When SrYCo2O6 in Imm2 is calculated with DFT-r2SCAN, the calculated bandgap is 0.6 eV.
We ran DFT-r2SCAN on Ni2ZrSnS6 in R3, no. 146 and found that its largest local moment is 1.33 μ_B, its spontaneous magnetization is 0.00 T and its lowest energy among non-FM spin configurations, referenced to FM is -106 meV per magnetic atom.